Computed values

Ag2MgSnS4 in P-42m
functional: r2SCAN meta-GGA
ion-clamped dielectric constant: 6.00